compound	symmetry	theory	mass per unit volume [g/cc]	energy above the convex hull of competing phases [meV atom⁻¹]	E_coh per atom [eV per atom]	D(EF) [per eV per atom]
La3Pd4P4	Immm	DFT (r2SCAN)	7.45	39	5.06	0.34